SrLaAu$_{3}$(001) slab (Cmcm, no. 63), 6.9 Å thick by WC -> density of states N(E) averaged over approximately E$_{F}$ ± 0.2 eV 0.775 states/eV per atom
rock-salt ZrN (Fm-3m) by optB86b-vdW -> density of states N(E) averaged over approximately E$_{F}$ ± 0.2 eV 0.338 states/eV per atom, ⟨v$_{F}$⟩ 10.05 10⁵ m/s
dihafnium nitride (Hf$_{2}$N) (P$\bar{3}$m1, no. 164) by rev-vdW-DF2 -> density of states N(E) averaged over approximately E$_{F}$ ± 0.2 eV 0.805 states/eV per atom, ⟨v$_{F}$⟩ 3.052 10⁵ m/s
Ca3Ir2Ge4 (C2/m), (010) surface, 4.3 Å film by PBEsol (remark: doubtful) -> density of states N(E) averaged over approximately E$_{F}$ ± 0.2 eV 0.634 states/eV per atom
Mg2LaPt (Cmcm), (010) surface, 15.5 Å film by r2SCAN -> density of states N(E) averaged over approximately E$_{F}$ ± 0.2 eV 0.593 states/eV per atom
SrAgIn (P$\bar{6}$2m, no. 189) by r2SCAN+SOC -> density of states N(E) averaged over approximately E$_{F}$ ± 0.2 eV 0.579 states/eV per atom
Li$_{2}$NbF$_{6}$(10$\bar{1}$0) slab (P$\bar{3}$1m, no. 162), 8.6 Å thick by PBEsol -> density of states N(E) averaged over approximately E$_{F}$ ± 0.2 eV 1.591 states/eV per atom
BaYBi (I4/mmm, no. 139) by LDA -> density of states N(E) averaged over approximately E$_{F}$ ± 0.2 eV 1.467 states/eV per atom
CaZnIn$_{4}$, slab model of the (110) surface, film thickness ~13 Å, plane indexed on the ordered lattice by HISS -> density of states N(E) averaged over approximately E$_{F}$ ± 0.2 eV 0.317 states/eV per atom
Ti$_{3}$Ge(010) slab (Cmcm, no. 63), 9.1 Å thick by r2SCAN -> density of states N(E) averaged over approximately E$_{F}$ ± 0.2 eV 0.962 states/eV per atom
AgCu2Zn3 (P4/mmm), (110) surface, 6.0 Å film by PBEsol (remark: doubtful) -> density of states N(E) averaged over approximately E$_{F}$ ± 0.2 eV 0.326 states/eV per atom
SrNi$_{4}$P$_{2}$(110) slab (Cmmm, no. 65), 14.9 Å thick by HSE06 -> density of states N(E) averaged over approximately E$_{F}$ ± 0.2 eV 0.463 states/eV per atom
CoNiSi(001) slab (Pnma, no. 62), 3.5 Å thick by r2SCAN -> density of states N(E) averaged over approximately E$_{F}$ ± 0.2 eV 0.650 states/eV per atom, spin polarisation of the electronic states near the Fermi level -13.29 %, highest spin magnetic moment among all atomic sites 1.572 μ_B
Ni$_{3}$Cu (Imm2, no. 44) by HSE06 -> density of states N(E) averaged over approximately E$_{F}$ ± 0.2 eV 0.347 states/eV per atom, spin polarisation of the electronic states near the Fermi level -38.94 %, highest spin magnetic moment among all atomic sites 0.798 μ_B
BaCoGe(101) slab (P4/nmm, no. 129), 14.8 Å thick by r2SCAN (remark: doubtful: the cell isn't fully relaxed) -> density of states N(E) averaged over approximately E$_{F}$ ± 0.2 eV 0.543 states/eV per atom, spin polarisation of the electronic states near the Fermi level -25.18 %, highest spin magnetic moment among all atomic sites 1.148 μ_B
TiNbCAs(11$\bar{2}$0) slab (P$\bar{6}$m2, no. 187), 4.9 Å thick by r2SCAN -> density of states N(E) averaged over approximately E$_{F}$ ± 0.2 eV 0.374 states/eV per atom
Ni3Sn (P63/mmc), (10-10) surface, 9.1 Å film by r2SCAN+rVV10 -> density of states N(E) averaged over approximately E$_{F}$ ± 0.2 eV 1.014 states/eV per atom
MoRuAl$_{4}$(100) slab (Cmmm, no. 65), 6.8 Å thick by PBEsol -> density of states N(E) averaged over approximately E$_{F}$ ± 0.2 eV 0.774 states/eV per atom
ScPd$_{5}$Ag$_{2}$(100) slab (I4/mmm, no. 139), 6.0 Å thick by r2SCAN+D3(BJ) (remark: doubtful) -> density of states N(E) averaged over approximately E$_{F}$ ± 0.2 eV 0.434 states/eV per atom
MnNi3 (P63/mmc), (0001) surface, 4.0 Å film by AM05 (remark: doubtful) -> density of states N(E) averaged over approximately E$_{F}$ ± 0.2 eV 1.242 states/eV per atom, spin polarisation of the electronic states near the Fermi level -57.16 %
Y$_{8}$RuCu$_{2}$(100) slab (C2/m, no. 12), 8.1 Å thick by r2SCAN -> density of states N(E) averaged over approximately E$_{F}$ ± 0.2 eV 0.933 states/eV per atom
Ca$_{4}$Rh$_{2}$Zn$_{3}$(001) slab (C2/m, no. 12), 13.1 Å thick by SG4 (remark: doubtful) -> density of states N(E) averaged over approximately E$_{F}$ ± 0.2 eV 0.639 states/eV per atom
iron (Fe) (P6/mmm, no. 191), (11$\bar{2}$0) surface, 9.5 Å thick by MGGAC -> density of states N(E) averaged over approximately E$_{F}$ ± 0.2 eV 0.823 states/eV per atom, spin polarisation of the electronic states near the Fermi level -70.45 %, highest spin magnetic moment among all atomic sites 2.888 μ_B
TiRh$_{4}$Al$_{5}$(110) slab (P4/mmm, no. 123), 8.3 Å thick by PBEsol -> density of states N(E) averaged over approximately E$_{F}$ ± 0.2 eV 0.529 states/eV per atom